Formula, Symmetry, Theory, Remark, Result
HgZnTe2, I-42d, r2SCAN + spin-orbit coupling, "The undoped crystal's own electrons and holes change the coefficient by 10 μV/K or more up to 10¹⁸ per cm³ at 600 K and up to 10¹⁹ at 900 K, and the second set's often at heavier doping and lower temperature too. Those values, of which some even have their sign reversed, hang on the gap, and on giving electrons and holes the same relaxation time. r2SCAN usually makes a gap too narrow. HSE06 gives these bands a gap of 0.79 eV", undoped a-axis Seebeck coefficient at 300 K -496 μV/K; undoped a-axis Seebeck coefficient at 600 K -242 μV/K; undoped a-axis Seebeck coefficient at 900 K -161 μV/K; Seebeck coefficient Sc of the undoped material at 300 K -486 μV/K; Seebeck coefficient Sc of the undoped material at 600 K -234 μV/K; Seebeck coefficient Sc of the undoped material at 900 K -152 μV/K
orthorhombic P₂Si, No. 55, r2SCAN + spin-orbit coupling, -, undoped a-axis Seebeck coefficient at 900 K 155 μV/K; intrinsic Seebeck coefficient along the b axis at 900 K 281 μV/K; Seebeck coefficient Sc of the undoped material at 900 K -731 μV/K
ilmenite-type CuO₃V, No. 148, r2SCAN + spin-orbit coupling, "The undoped crystal's own electrons and holes change the coefficient by 10 μV/K or more up to 10¹⁹ per cm³ at 600 K and up to 10²⁰ at 900 K, and the second set's often at heavier doping and lower temperature too. Those values, of which some even have their sign reversed, hang on the gap, and on giving electrons and holes the same relaxation time. r2SCAN usually makes a gap too narrow. HSE06 gives these bands a gap of 1.43 eV", undoped a-axis Seebeck coefficient at 600 K -220 μV/K; undoped a-axis Seebeck coefficient at 900 K -142 μV/K; Seebeck coefficient Sc of the undoped material at 600 K 64 μV/K; Seebeck coefficient Sc of the undoped material at 900 K 23 μV/K
Y2GeNbN5, Cmc21, HSE06 + spin-orbit coupling, -, "thermopower S (undoped, T = 600 K) -330 μV/K; thermopower S (undoped, T = 900 K) -275 μV/K"